According to DFT (r2SCAN), Cu2 La1 O2 Pu1 Te2 (space group P4mm, #99) has a ΔEf of -1.9 eV/atom.
At the r2SCAN+rVV10 level, C14H10HgN6S2 (space group C2/c, #15) shows a n(Hg 5d) per atom summed over filled states of 9.9, an occupied Hg 5d band center relative to the valence band maximum of -5.62 eV, a n(C 2p) per atom summed over filled states of 2.7, an occupied C 2p band center relative to the valence band maximum of -4.65 eV, a n(N 2p) per atom summed over filled states of 3.5 and an occupied N 2p band center relative to the valence band maximum of -3.26 eV.